{"compound": "Ta diffusion along the Σ5 (210)[001] symmetric tilt grain boundary in fcc Ir", "method": "DFT-PBEsol", "remark": "the same calculation in r2SCAN missed its lab check", "segregation energy referenced to the solute's lowest-energy site in bulk Ir (negative values favor segregation) [eV]": -0.18}